Calculated properties

- Mo$_{7}$N$_{8}$W (P3m1, #156): RPBE (remark: doubtful: it includes the strain energy of another functional's geometry) heat of formation -0.2 eV atom⁻¹